ZnTa4In5 [P4/mmm], in the unit cell of ZnZr4In5
functional: HSE06 hybrid DFT
density of states within about 0.2 eV of the Fermi level: 0.601 states/eV per atom

CrZrNbN3 [I4mm]
functional: r2SCAN meta-GGA
density of states within about 0.2 eV of the Fermi level: 0.361 states/eV per atom
spin polarisation near the Fermi level: 22.28 %
largest spin moment on one atom: 2.720 μB

Hf2VAl [P4/mmm]
functional: DFT (PBEsol)
density of states within about 0.2 eV of the Fermi level: 1.143 states/eV per atom
mean Fermi velocity: 2.681 10⁵ m/s
spin polarisation near the Fermi level: -19.52 %
largest spin moment on one atom: 0.370 μB

TiMo3 [Fm-3m]
functional: LDA (VWN)+SOC
density of states within about 0.2 eV of the Fermi level: 0.796 states/eV per atom
mean Fermi velocity: 5.678 10⁵ m/s